DFT results

With r²SCAN+rVV10, we obtain for AlWO5 in P4/nmm a calculated band gap E_g of 0.00 eV.